compound & space group & method & remark & highest zone-center phonon [cm⁻¹] \\
\hline
CaSr$_{3}$Pd & I4mm, #107 & DFT-HSE06 & without LO-TO splitting & 151 \\